Simulation summary

## reaction Ru(C6H6)(chd)* → Ru(chd)* + C6H6* on Al-terminated RuAl(100) precovered with 22.3 Ru per nm², 1.61 nm² cell, chd: 1,3-cyclohexadiene
harmonic transition-state theory on r²SCAN+rVV10//rev-vdW-DF2 results
remark: the same calculation in rev-vdW-DF2 missed its lab check on clean surfaces' barriers; the saddle has no imaginary mode on a rigid slab; the program warned about an electronic state; the search may have missed a lower arrangement of the layer; an earlier saddle may be higher; may be too fast, as any rise to the separated fragments isn't counted
base-10 logarithm of the reactive sticking coefficient at 300 °C: 0.0

## the reaction Ir(cod)(Cp)* → Ir(cod)* + (Cp)* on Ir(111) precovered with 7.4 O per nm², 1.61 nm² cell, cod: 1,5-cyclooctadiene
harmonic transition-state theory on r²SCAN+rVV10//rev-vdW-DF2 results
remark: the same calculation in rev-vdW-DF2 missed its lab check on clean surfaces' barriers; any barrier to entering the layer is left out; DFT didn't follow the whole path; may be too fast, as any rise to the separated fragments isn't counted
log10 of the reactive sticking coefficient at 300 °C, neglecting site blocking by the layer: -5.4

## surface reaction CH3CH2I_ads → C2H5_ads + I_ads on Ru(0001) with 9.8 × 10¹⁴ cm⁻² of preadsorbed O, supercell area of 1.02 nm²
harmonic transition-state theory on rev-vdW-DF2 results
remark: this method missed its lab check on clean surfaces' barriers; a structure isn't fully relaxed; any barrier to entering the layer is left out
log10 of the reactive sticking coefficient at 300 °C, neglecting site blocking by the layer: 0.0

## the reaction AlH(CH3)2* → AlH(CH3)* + CH3* on Al-terminated γ-TiAl(110) precovered with 7.3 I per nm², 1.37 nm² cell
harmonic transition-state theory on RPBE//rev-vdW-DF2 results
remark: the layer has a lower arrangement that the search missed; the barrier may be too high, as the path starts above the reactants' lowest state; the surface itself rearranges; counts from the reactant's rearranged layer; the top may be too high, as its layer is in a higher form than the reactant's; the search may have missed a lower arrangement of the layer; may include a further rebuilding of the surface; any barrier to entering the layer is left out; no saddle was found on the path
log10 of the reactive sticking coefficient at 300 °C, neglecting site blocking by the layer: -18.5

## Ni(PF3)4* dissociation into Ni(PF3)3* and PF3* on the Ni/Si-terminated NiSi(111) surface
harmonic transition-state theory on RPBE//rev-vdW-DF2 results
base-10 logarithm of the reactive sticking coefficient at 300 °C: -21.8

## CH3OH* → CH3O* + H* step on the (211) facet of Rh precovered with 1.7 hfac per nm², 1.78 nm² cell, hfac: hexafluoroacetylacetonate
harmonic transition-state theory on optB88-vdW//rev-vdW-DF2 results
remark: the same calculation in rev-vdW-DF2 missed its lab check on clean surfaces' barriers; the layer has a lower arrangement that the search missed; the search may have missed a lower arrangement of the layer; any barrier to entering the layer is left out
log10 of the reactive sticking coefficient at 300 °C, neglecting site blocking by the layer: -0.5

## the reaction SiH3N(CH3)2* → N(CH3)2* + SiH3* on Co/Si-terminated CoSi(100) precovered with 1.9 (EtCp) per nm², 1.56 nm² cell
harmonic transition-state theory on optB88-vdW//rev-vdW-DF2 results
remark: the same calculation in rev-vdW-DF2 missed its lab check on clean surfaces' barriers; only an estimate, as no saddle converged; may be too fast, as any rise to the separated fragments isn't counted
log10 of the reactive sticking coefficient at 300 °C, neglecting site blocking by the layer: -0.6

## Ni(CH2CHCH2)2* → Ni(CH2CHCH2)* + CH2CHCH2* on H-precovered (10.7 nm⁻²) Al/Ni-terminated NiAl(110), supercell area of 0.94 nm²
harmonic transition-state theory on RPBE//rev-vdW-DF2 results
remark: the layer rearranges into a higher form than its reference, and a lower one may exist; may be too fast, as any rise to the separated fragments isn't counted
log10 of the reactive sticking coefficient at 300 °C, neglecting site blocking by the layer: -12.2

## fragmentation of surface-bound Ni(CO)4 into Ni(CO)3 and CO adsorbates on Si-terminated NiSi2(111) after preadsorption of 5.2 × 10¹⁴ H atoms/cm², supercell area of 1.15 nm²
harmonic transition-state theory on r²SCAN+rVV10//rev-vdW-DF2 results
remark: the same calculation in rev-vdW-DF2 missed its lab check on clean surfaces' barriers; any barrier to entering the layer is left out; may be too fast, as any rise to the separated fragments isn't counted
log10 of the reactive sticking coefficient at 300 °C, neglecting site blocking by the layer: -3.2

## decomposition of Al(CH3)2Cl* to Al(CH3)2* + Cl* over aluminum-terminated Al3Ti(110) with preadsorbed iodine (6.4 atoms/nm²), supercell area of 1.4 nm²
harmonic transition-state theory on optB88-vdW//rev-vdW-DF2 results
remark: the same calculation in rev-vdW-DF2 missed its lab check on clean surfaces' barriers; the layer has a lower arrangement that the search missed; the saddle has no imaginary mode on a rigid slab; the surface itself rearranges; counts from the reactant's rearranged layer; the top may be too high, as its layer is in a higher form than the reactant's; may be too fast, as any rise to the separated fragments isn't counted
log10 of the reactive sticking coefficient at 300 °C, neglecting site blocking by the layer: -7.5

## elementary step WF6* → WF5* + F* on the Si termination of tetragonal WSi2(112) at 7.2 nm⁻² H precoverage, supercell area of 1.24 nm²
harmonic transition-state theory on rev-vdW-DF2 results
remark: this method missed its lab check on clean surfaces' barriers; the layer rearranges into a higher form than its reference, and a lower one may exist; any barrier to entering the layer is left out; only an estimate, as no saddle converged; may be too fast, as any rise to the separated fragments isn't counted
log10 of the reactive sticking coefficient at 300 °C, neglecting site blocking by the layer: -1.6

## reaction Cu(P(CH3)3)(Cp)* → Cu(Cp)* + P(CH3)3* on Al-terminated θ-CuAl2(001) precovered with 2.7 CH3CH(CH2)CH3 per nm², supercell area of 1.83 nm²
harmonic transition-state theory on r²SCAN+rVV10//rev-vdW-DF2 results
remark: the same calculation in rev-vdW-DF2 missed its lab check on clean surfaces' barriers; the surface itself rearranges; the layer rearranges into a higher form than its reference, and a lower one may exist; the search may have missed a lower arrangement of the layer; may be too fast, as any rise to the separated fragments isn't counted
log10 of the reactive sticking coefficient at 300 °C, neglecting site blocking by the layer: 0.0

## the reaction Mo(CH2CHCH2)Cp(CO)2* → Mo(cyclo[CCHCHCHCH])(CH2CHCH2)(CO)2* + H* on Mo(321) precovered with 1.8 CH2CHCH2 per nm², 1.67 nm² cell
harmonic transition-state theory on r²SCAN+rVV10//rev-vdW-DF2 results
remark: the same calculation in rev-vdW-DF2 missed its lab check on clean surfaces' barriers; the layer rearranges into a higher form than its reference, and a lower one may exist; the search may have missed a lower arrangement of the layer; may be too fast, as any rise to the separated fragments isn't counted
log10 of the reactive sticking coefficient at 300 °C, neglecting site blocking by the layer: 0.0

## the reaction Si2H6* → SiH3SiH2* + H* on Si-terminated IrSi(011) (axes b < a < c) precovered with 5.1 F per nm², 1.57 nm² cell
harmonic transition-state theory on optB88-vdW//rev-vdW-DF2 results
remark: the same calculation in rev-vdW-DF2 missed its lab check on clean surfaces' barriers; any barrier to entering the layer is left out
log10 of the reactive sticking coefficient at 300 °C, neglecting site blocking by the layer: 0.0

## dissociation of adsorbed SiH3Br to adsorbed SiH2Br and H on Sc/Si-terminated ScSi(010) (unit cell with c < a < b)
harmonic transition-state theory on optB88-vdW//rev-vdW-DF2 results
remark: the same calculation in rev-vdW-DF2 missed its lab check on barriers; it probably has a faster way to split; no saddle was found on the path
base-10 logarithm of the reactive sticking coefficient at 300 °C: 0.0

## dissociation of MoCl5* into MoCl4* and Cl* on the Si-terminated (112) surface of tetragonal MoSi2 precovered with 6.5 Cl atoms/nm², supercell area of 1.24 nm²
harmonic transition-state theory on rev-vdW-DF2 results
remark: this method missed its lab check on clean surfaces' barriers; the barrier may be far too high, as the path may not begin at the reactant's lowest pose; the saddle has no imaginary mode on a rigid slab; the surface itself rearranges; the layer rearranges into a higher form than its reference, and a lower one may exist; may include a further rebuilding of the surface; the saddle is mainly another motion than the bond's breaking; may be too fast, as any rise to the separated fragments isn't counted; further bonds break past the saddle
log10 of the reactive sticking coefficient at 300 °C, neglecting site blocking by the layer: -11.6